{"formula": "RbTe6", "sg": "C2/c", "xc": "r²SCAN+rVV10", "Fermi-level density of states [per eV per atom]": 0.13}
{"formula": "Ca2PdAu3Ga4", "sg": "P-4m2", "xc": "r²SCAN", "real part of the relative permittivity at 633 nm": -15, "imaginary part of the dielectric function at 633 nm": 15}